{"compound": "NaSbTeSe", "space_group": "Pm, No. 6", "method": "HSE06+D3", "net moment [μB/atom]": 0.00}